DFT results

Calculations on Nb2Co3Rh3 (Pmmm, #47) with DFT-r2SCAN yield a states at the Fermi level of 0.54 per eV per atom.

Calculations on Y2FeCoGe2C (Cm) with DFT-r2SCAN yield a states at the Fermi level of 0.40 per eV per atom.

With DFT-r2SCAN, we obtain for Pd7AgP2 (I4/mmm, #139) a states at the Fermi level of 0.46 per eV per atom.

Calculations on CaMgCu2Si2 (P-3m1, #164) with DFT-r2SCAN yield a states at the Fermi level of 0.32 per eV per atom.

With DFT-r2SCAN, we obtain for Y3Rh2Si4 (C2/m, #12) a states at the Fermi level of 0.46 per eV per atom.

Calculations on Y3Sc2Ag3 (Immm, #71) with DFT-r2SCAN yield a states at the Fermi level of 0.92 per eV per atom.

With DFT-r2SCAN, we obtain for V4PtGa (Cmc21) a states at the Fermi level of 0.65 per eV per atom.

With DFT-r2SCAN, we obtain for HfCuGaAl (Pmmm, #47) a states at the Fermi level of 0.30 per eV per atom.